Computed values

crystal	space group	method	computed direct band gap [eV]	volumetric mass density [g/cm^3]	E_compound − E_competing phases [meV/atom]
Ba3Mg2(CO3)4(C2O4)	C2	PBE0	6.28	3.80	43